formula & symmetry & case & method & remark & result \\
\hline
hexagonal boron nitride & - & Mg$_{\mathrm{B}}$–Si$_{\mathrm{B}}$, at the experimental lattice parameters, charge state 0 & r2SCAN & - & Bader atomic charge at a single B site (distance to defect centre: 3.9 Å) 2.21 e; Bader atomic charge at a single B site (distance to defect centre: 4.1 Å) 2.21 e \\
one boron atom introduced into the amorphous Al$_{60}$Ti$_{40}$ structure & - & in one cell, at the most stable site, with nearby atoms Al 2.19, Al 2.23, Ti 2.31, Ti 2.32, Al 2.37, Ti 2.38, Ti 2.60 Å away & r2SCAN & a learned potential made the glass & AIM charge of B -2.56 e; approximate partial molar volume of boron (per atom) 0.7 Å³; Δμ$_{cell}$ from adding B -0.85 μB; maximum host-atom displacement (Ti atom) 0.37 angstrom \\
4H-carborundum & - & substitutional B impurity at the Si site next to a substitutional vanadium impurity at the Si site, 4H polytype, charge 0, on the Si site with 4 C at 1.89 to 1.90 Å and the Si site with 4 C at 1.88 to 1.89 Å, atom: B with 4 C at 1.74 to 1.82 Å, part of the defect & r2SCAN & - & ground-state partial charge on boron from Bader analysis 1.70 e \\
Rh & Fm-3m & cleavage through a sheet of interstitial B in the (111) plane, 4.0 B per nm² or 1 per 4 primitive cells of the plane, neutral cell, cut between atomic planes 2.19 Å apart, with B in the crystal before cleaving & r2SCAN & r2SCAN probably overstates the clean faces' magnetism & partial charge on boron from Bader analysis 0.33 e; d$_{min}$(B-Rh) 2.026 angstrom \\